DFT results

## clean Cu(111) surface, reaction Zr(NMe2)4 → Zr(NMe2)3* + NMe2* (Zr(NMe2)4 = tetrakis(dimethylamido)zirconium) at a full inhibitor layer of acetylacetone (enol) (bound by Hacac → C5H7O2* + ½ H2; 2.7 per nm²), in-plane cell area 1.48 nm²
rev-vdW-DF2//r2SCAN+rVV10 results
remark: not checked against measurements; a product has no bond to the surface, and might desorb; includes a rearrangement of the surface; the inhibitors move aside, over an unknown barrier
reaction energy (from the separated reactants to the adsorbed products): -1.47 eV

## SiBr$_2$Cl$_2$(a) → SiBrCl$_2$(a) + Br(a) on the Si-terminated (10$\bar{1}$2) face of TaSi$_2$
optB88-vdW//rev-vdW-DF2 results
remark: not checked against measurements
reaction energy (each species adsorbed separately): -1.18 eV

## H-transfer step from adsorbed SiHF$_3$ to the Mo(321) surface, SiHF$_3$* → SiF$_3$* + H*
RPBE//rev-vdW-DF2 results
remark: not checked against measurements
reaction energy (each species adsorbed separately): -1.52 eV

## otherwise H-covered GaN(0001), reaction NH2* + H* → NH3(g) (recombinative desorption) at two neighbouring top atoms (B-NH2 and Ga-H), H on three top atoms in four, 1.05 nm² cell
r2SCAN+rVV10 results
remark: not checked against measurements; the reference surface relaxed to a lower form
reaction energy (to the separated products): 2.27 eV
reaction energy (to the adsorbed products, before desorption): 0.92 eV
desorption energy of the gaseous product: 1.35 eV

## methylated amorphous SiO2 (a model of SiOCH), with 2.8 Si-CH3 and 1.4 OH per nm², reaction [C5H7O2]* + MoO2Cl2 → Cl* + [C5H7O2]MoO2Cl* at a full inhibitor layer of acetylacetone (enol) (bound by Hacac + OH* → C5H7O2* + H2O; 0.7 per nm²), 1.45 nm² cell
r2SCAN+rVV10 results
remark: not checked against measurements; one patch of a glass that a learned potential made; the slab may have a lower form
reaction energy (from the separated reactants to the adsorbed products): 0.89 eV

## the reaction N2H4* → NH2NH* + H* on Ru(0001) precovered with 1.9 (Cp) per nm², 1.59 nm² cell
rev-vdW-DF2 results
remark: not checked against measurements
reaction energy (each species adsorbed separately): -0.82 eV

## decomposition SiH$_2$N(CH$_3$)$_2$* → SiHN(CH$_3$)$_2$* + H* over Si-terminated PtSi(011), indexed with b < a < c
RPBE//rev-vdW-DF2 results
remark: not checked against measurements
reaction energy (each species adsorbed separately): -0.42 eV

## reaction Ir(acac)2* → Ir(acac)* + acac* on Al/Ir-terminated IrAl(110), acac: acetylacetonate
optB88-vdW//rev-vdW-DF2 results
remark: this method puts whole depositions too far uphill
reaction energy (each species adsorbed separately): -0.25 eV

## the reaction (Cp)* → CHCHCHCHCH* on Si-terminated NbSi2(10-12)
RPBE//rev-vdW-DF2 results
remark: not checked against measurements
reaction energy (each species adsorbed separately): 0.07 eV

## a-Si$_3$N$_4$ surface bearing 4.3 NH$_2$ groups and 4.3 NH groups per nm², reaction benzotriazole → C6H4N3* + H* (by N-H scission, opening one of the surface's Si-N bonds), in-plane cell area 1.16 nm²
rev-vdW-DF2//r2SCAN+rVV10 results
remark: not checked against measurements; its edge-sharing tetrahedra may be unusually reactive; one patch of a glass that a learned potential made; the slab has a lower form
reaction energy (from the separated reactants to the adsorbed products): -0.72 eV

## bare W(110), reaction [C4H12NSi]* + Mo(NtBu)2(NMe2)2 → NMe2* + [C4H12NSi]Mo(NtBu)2(NMe2)* (Mo(NtBu)2(NMe2)2 = bis(tert-butylimido)bis(dimethylamido)molybdenum) at a full inhibitor layer of bis(dimethylamino)dimethylsilane (bound by SiMe2(NMe2)2 → SiC4H12N* + C2H6N*; 1.3 per nm²), 1.48 nm² cell
rev-vdW-DF2//r2SCAN+rVV10 results
remark: not checked against measurements
reaction energy (from the separated reactants to the adsorbed products): 0.53 eV

## SiN:H (amorphous, H content 20 at.%, model Si$_{44}$N$_{62}$H$_{26}$), reaction Si-N + H2O → Si-OH + H-N of one molecule with one Si-N bond, representative scissile bond of 1.8 Å, attacked Si center 4-fold coordinated by N, departing N 3-fold by Si, angled 113° and 140° from that bond
PBE0-D3(BJ) on r2SCAN+rVV10 geometries results
remark: the same calculation in r2SCAN+rVV10 missed its lab check on reaction energies; the glass is a bond-switching model; the attacked bond doesn't fully break; includes a lasting rearrangement of the glass
reaction energy (from the free gas and the empty glass, negative if favourable): 1.24 eV